[DD-RSH-CAM] ordered Ge₀.₂₅Si₀.₇₅ (P-4m2, tetragonal), Al_{Ge}, an ordered alloy (remark: may be too deep; this method missed its lab check): charge-state transition level (-/0) referenced to the VBM = 0.22 eV, charge-state transition level (-/0) under the CBM = 0.67 eV
[DD-RSH-CAM] monoclinic zirconia (P2₁/c, monoclinic), Moᵢ (remark: a lower state may be missing; less sure for a partly filled d or f shell; this method missed its lab check): charge-state transition level (+/2+) referenced to the VBM = 4.07 eV, charge-state transition level (+/2+) under the CBM = 2.22 eV, charge-state transition level (0/+) referenced to the VBM = 5.01 eV, charge-state transition level (0/+) under the CBM = 1.28 eV
[r2SCAN meta-GGA] β-silicon nitride, Cd_{Si}, net spin 2 μB at charge 0 and 1 μB at charge -1 (remark: the spin is unsure; this method missed its lab check): charge-state transition level (-/0) referenced to the VBM = 0.35 eV, charge-state transition level (-/0) under the CBM = 4.64 eV
[DD-RSH-CAM] monoclinic HfO2 (P21/c), Ru on Hf's site (remark: less sure for a partly filled d or f shell): charge-state transition level (4-/2-) referenced to the VBM = 6.16 eV, charge-state transition level (4-/2-) under the CBM = 0.62 eV
[DD-RSH-CAM] ScAl7N8 (Cm), interstitial Cr, an ordered alloy (remark: a lower state may be missing; not converged with the cell's size; less sure for a partly filled d or f shell; this method missed its lab check): charge-state transition level (-/+) referenced to the VBM = 4.84 eV, charge-state transition level (-/+) under the CBM = 1.18 eV
[r2SCAN meta-GGA] an extra Rh atom in hydrogenated amorphous silicon carbonitride (SiCN:H) with 39% H, mean over cells' lowest sites (remark: not checked against measurements; the glass is a bond-switching model): charge-state transition level (0/+) referenced to the VBM = 1.69 eV, charge-state transition level (-/0) referenced to the VBM = 1.88 eV
[dielectric-dependent range-separated hybrid r2SCAN] V_Cl in free-standing monolayer BiOCl (remark: such values missed their lab check): charge-state transition level (2-/-) referenced to the VBM = 4.62 eV, charge-state transition level (2-/-) under the CBM = 0.31 eV, defect level ε(-1/-2) with respect to the vacuum level = -4.18 eV, charge-state transition level (-/+) referenced to the VBM = 3.98 eV, charge-state transition level (-/+) under the CBM = 0.95 eV, defect level ε(+1/-1) with respect to the vacuum level = -4.83 eV
[HSE06 hybrid DFT] hexagonal lanthanum oxide, Oᵢ–Si_{La} complex, in its lowest form at each charge (remark: the pair may not be bound; not checked against measurements): charge-state transition level (-/+) referenced to the VBM = 1.65 eV, pressure coefficient of the (+1/-1) transition level relative to the valence band maximum = -7 meV/GPa, pressure dependence of the (+1/-1) level depth below E_C, d(E_C − E_T)/dP = 12 meV/GPa
[HSE06 + a hydrogenic model with r2SCAN's band mass] wurtzite cadmium sulfide (P6₃mc, hexagonal), B_{Cd} (remark: this method missed its lab check): charge-state transition level (0/+) referenced to the VBM = 2.20 eV, charge-state transition level (0/+) under the CBM = 0.03 eV
[DD-r2SCAN] quartz (silica) (P3₂21, trigonal), F_{O}–C_{Si} complex, in its lowest form at each charge (remark: its two charges lie on unlike sites or axes; not checked against measurements): charge-state transition level (0/+) referenced to the VBM = 6.67 eV, pressure coefficient of the (+1/0) transition level relative to the valence band maximum = 99 meV/GPa, pressure dependence of the (+1/0) level depth below E_C, d(E_C − E_T)/dP = 30 meV/GPa
[DD-RSH-CAM] 2H-tungsten diselenide, Mg_{W}: charge-state transition level (-/0) referenced to the VBM = 0.34 eV, charge-state transition level (-/0) under the CBM = 1.17 eV, charge-state transition level (2-/-) referenced to the VBM = 1.10 eV, charge-state transition level (2-/-) under the CBM = 0.41 eV
[DD-RSH-CAM] magnesium oxide (Fm-3m, cubic), Coᵢ (remark: a lower state may be missing; less sure for a partly filled d or f shell; a charge may not be stable; the host's gap may be too wide; this method missed its lab check): charge-state transition level (-/0) referenced to the VBM = 8.43 eV, charge-state transition level (-/0) under the CBM = 0.10 eV